Q: What does r2SCAN with HSE06's shift give for amorphous Sb10Ge7Te70S13 (remark: a learned potential made the glass)?
A: The optical constant n at 1550 nm is 4.420.

Task: estimate the r2SCAN with HSE06's shift result for amorphous Si21Sb17Te62 (remark: a learned potential made the glass).
Answer: optical constant n at 1550 nm 3.529

Task: estimate the r2SCAN with HSE06's shift result for amorphous Ge50Sb5Se27Te18 (remark: a learned potential made the glass).
Answer: optical constant n at 1550 nm 4.229

Task: estimate the r2SCAN with HSE06's shift result for a-Sb$_{46}$Se$_{54}$ (remark: a learned potential made the glass).
Answer: optical constant n at 1550 nm 3.748

Q: What does r2SCAN with HSE06's shift give for a-Ge$_{33}$S$_{47}$Se$_{20}$ (remark: a learned potential made the glass)?
A: The optical constant n at 1550 nm is 2.133.

Task: estimate the r2SCAN with HSE06's shift result for amorphous Si37As33Se30 (remark: a learned potential made the glass).
Answer: optical constant n at 1550 nm 2.898

Task: estimate the r2SCAN with HSE06's shift result for a-As$_{29}$Se$_{71}$ (remark: a learned potential made the glass).
Answer: optical constant n at 1550 nm 2.758

Task: estimate the r2SCAN with HSE06's shift result for a-As$_{10}$Ge$_{8}$Se$_{82}$ (remark: a learned potential made the glass).
Answer: optical constant n at 1550 nm 2.621

Q: What does r2SCAN with HSE06's shift give for a-Ge$_{7}$Sb$_{25}$Te$_{68}$ (remark: a learned potential made the glass)?
A: The optical constant n at 1550 nm is 4.872.

Task: estimate the r2SCAN with HSE06's shift result for a-As$_{38}$S$_{62}$ (remark: a learned potential made the glass).
Answer: optical constant n at 1550 nm 2.426

Task: estimate the r2SCAN with HSE06's shift result for a-As$_{21}$Ga$_{16}$Ge$_{24}$Se$_{39}$ (remark: a learned potential made the glass).
Answer: optical constant n at 1550 nm 3.402

Task: estimate the r2SCAN with HSE06's shift result for a-Ge$_{27}$Se$_{33}$Te$_{40}$ (remark: a learned potential made the glass).
Answer: optical constant n at 1550 nm 3.417